Calculated properties

Q: What does r2SCAN+rVV10 with HSE06 band edges give for Pnma LaFeO3(100) grown on R3c BiFeO3(11-20)?
A: The valence band lineup (film measured from the substrate) is -0.07 eV and the conduction band lineup (film measured from the substrate) is 0.21 eV.

Task: estimate the r2SCAN+rVV10 with HSE06 band edges result for P4_2/mnm MgF2(110) grown on P4_2/nmc HfO2(100).
Answer: valence band lineup (film measured from the substrate) -2.95 eV and conduction band lineup (film measured from the substrate) 0.38 eV

Q: What does r2SCAN+rVV10 with HSE06 band edges give for I4_1/amd LuPO4(110) grown on Ibam SiSe2(100)?
A: The valence band lineup (film measured from the substrate) is -2.24 eV and the conduction band lineup (film measured from the substrate) is 3.40 eV.

Q: What does r2SCAN+rVV10 with HSE06 band edges give for C2/m BiS2(110) grown on R3m MoS2(0001)?
A: The valence band lineup (film measured from the substrate) is 0.34 eV.

Task: estimate the r2SCAN+rVV10 with HSE06 band edges result for P-3m1 HfSe2(0001) on P42/mnm MgF2(110).
Answer: valence band lineup (film measured from the substrate) 5.53 eV and conduction band lineup (film measured from the substrate) -3.11 eV

Task: estimate the r2SCAN+rVV10 with HSE06 band edges result for Pa-3 RuS2(100) grown on P-3m1 La2O2S(01-11).
Answer: valence band lineup (film measured from the substrate) 0.51 eV and conduction band lineup (film measured from the substrate) -1.82 eV

Task: estimate the r2SCAN+rVV10 with dielectric-dependent hybrid r2SCAN band edges result for I-42d MgGeP2(110) grown on I-42d CuAlSe2(110), fit 3 (remark: this method missed its lab check).
Answer: valence band lineup (film measured from the substrate) -0.15 eV and conduction band lineup (film measured from the substrate) -0.44 eV

Task: estimate the r2SCAN+rVV10 with HSE06 band edges result for Fdd2 Ag2O3(110) grown on P-62m CaAgAs(10-10).
Answer: valence band lineup (film measured from the substrate) -1.87 eV